| Compound | Space group | Case | Theory | Remark | Result |
|---|---|---|---|---|---|
| a-ZrO2/a-Al2O3 stack | - | Zr atom (bonded to 6 O at 2.06 to 2.33 Å and 1 Al at 3.19 Å; 2.3 Å from the defect's centre; 0.6 Å into the amorphous ZrO2 from the interface) at an O vacancy (charge 0; 0.9 Å into the amorphous Al2O3 from the interface) in a stack | HSE06 ΔSCF | atoms' shifts narrowly missed their lab check; one small model of the interface; includes a wider rearrangement of the stack | Zr 3d core-level shift relative to the same atom in the defect-free structure -0.77 eV |
| A-type lanthanum oxide | - | Ge_La-Zr_La pair, charge +2, atom: Zr with 6 O at 2.10 to 2.20 Å, part of the defect | r2SCAN ΔSCF | such values missed their lab check, which had only other elements | Zr 3d BE shift referenced to the zirconium-on-lanthanum defect with charge +1 0.12 eV; initial-state contribution to the Zr 3d core-level shift relative to substitutional Zr on the La site in charge state +1 0.02 eV; Zr 3d XPS shift due to final-state effects (referenced to zirconium substituting for lanthanum in the +1 charge state) 0.10 eV |
| (001) silicon with Hf0.5Zr0.5O2 over an interlayer of SiO2 | - | Zr atom (bonded to 5 O at 2.00 to 2.37 Å and 1 H at 2.28 Å; bonded to the added H; 4.8 Å into the amorphous Hf0.5Zr0.5O2 from the SiO2/Hf0.5Zr0.5O2 interface nearest the channel's upper face) at interstitial H (charge -1; 4.4 Å into the amorphous Hf0.5Zr0.5O2 from the SiO2/Hf0.5Zr0.5O2 interface nearest the channel's lower face) in a stack | r2SCAN ΔSCF on HSE06 geometries | atoms' shifts narrowly missed their lab check; one small model of the interface; includes a wider rearrangement of the stack; without the defect, a final state kept from drawing electrons into an empty level; a final state kept from drawing electrons into an empty level | Zr 3d core-level shift relative to the same atom in the defect-free structure -0.36 eV |
| a-ZrO2/a-SiO2 stack | - | Zr atom (bonded to 7 O at 1.98 to 2.39 Å; 2.9 Å from the defect's centre; 0.9 Å into the amorphous ZrO2 from the interface) at an O vacancy (charge +1; spin moment 1 μB; 2.8 Å into the amorphous ZrO2 from the interface) in a stack | r2SCAN ΔSCF on HSE06 geometries | atoms' shifts narrowly missed their lab check; one small model of the interface; the mean of any spin-split line; includes a wider rearrangement of the stack; atoms move off their sites | Zr 3d core-level shift with respect to the mean binding energy in the interior of a-ZrO2 without the defect -0.83 eV |
| a-Hf0.5Zr0.5O2/a-SiO2 stack | - | Zr atom (bonded to 6 O at 2.03 to 2.44 Å; 2.1 Å from the defect's centre; 4.8 Å into the amorphous Hf0.5Zr0.5O2 from the other interface) at an O vacancy (charge 0; 5.6 Å into the amorphous Hf0.5Zr0.5O2 from the interface) in a stack | HSE06 ΔSCF | atoms' shifts narrowly missed their lab check; one small model of the interface; includes a wider rearrangement of the stack | Zr 3d core-level shift relative to the same atom in the defect-free structure -1.58 eV |
| monoclinic hafnium oxide | No. 14 | Zr_Hf-N_i pair, charge +3, atom: Zr with 6 O at 1.99 to 2.31 Å and 1 N at 2.36 Å, part of the defect | HSE06 ΔSCF on r2SCAN geometries | such values missed their lab check, which had only other elements | Zr 3d BE shift referenced to the zirconium-on-hafnium defect with charge 0 0.24 eV |
| cubic Y2O3 | Ia-3 | Zr on Y's site next to interstitial H, charge 0, on the Y site with 6 O at 2.28 Å, atom: Zr with 6 O at 2.07 to 2.15 Å, part of the defect | HSE06 ΔSCF on r2SCAN geometries | such values missed their lab check, which had only other elements | Zr 3d BE shift referenced to the zirconium-on-yttrium defect with charge +1 -0.25 eV |